Calculated properties

Mn$_{2}$WAl (space group Fm-3m, no. 225) | r2SCAN meta-GGA | computed band gap E$_{g}$: 0.00 eV
Ba$_{2}$GeSbSe$_{5}$ (space group Cmc2$_{1}$, no. 36) | HSE06 hybrid DFT | computed band gap E$_{g}$: 0.00 eV
FeOF (space group Pmc2$_{1}$, no. 26) | r2SCAN+U | computed band gap E$_{g}$: 2.71 eV
V$_{4}$O$_{7}$F$_{5}$ (space group P1, no. 1) | HSE06 hybrid DFT | computed band gap E$_{g}$: 2.82 eV
K$_{2}$CuInCl$_{6}$ (space group Fm-3m, no. 225) | HSE06 hybrid DFT | computed band gap E$_{g}$: 1.26 eV
RbFeNpN3 (space group P-1) | HSE06 hybrid DFT | computed band gap E$_{g}$: 1.68 eV
AlCr$_{2}$VO$_{6}$ (space group R3, no. 146) | HSE06 hybrid DFT | computed band gap E$_{g}$: 3.09 eV
CsNaHgF$_{6}$ (space group P312, no. 149) | HSE06 hybrid DFT | computed band gap E$_{g}$: 2.60 eV
RbLiMn$_{2}$I$_{8}$ (space group P-3, no. 147) | r2SCAN+U+rVV10 | computed band gap E$_{g}$: 0.00 eV
Li2S (space group Pnma) | r2SCAN meta-GGA | computed band gap E$_{g}$: 4.54 eV
TlAg5F6 (space group C2/m) | HSE06 hybrid DFT | computed band gap E$_{g}$: 2.52 eV
PtIrTe$_{3}$ (space group R-3m, no. 166) | r2SCAN+rVV10 | computed band gap E$_{g}$: 0.00 eV
Ra2CrNbO6 (space group Fm-3m) | HSE06 hybrid DFT | computed band gap E$_{g}$: 3.65 eV
Ba$_{6}$N$_{3}$I$_{2}$Cl (space group P-3m1, no. 164) | r2SCAN+rVV10 | computed band gap E$_{g}$: 1.22 eV
Li$_{4}$PbCrO$_{6}$ (space group C2, no. 5) | r2SCAN meta-GGA | computed band gap E$_{g}$: 0.82 eV
KHg$_{2}$PdBr$_{8}$ (space group P-1, no. 2) | HSE06 hybrid DFT | computed band gap E$_{g}$: 1.49 eV